Simulation summary

[r2SCAN+rVV10] Rh8Li4SbTe3 in Pm-3m: V/N = 14.5 Å³/atom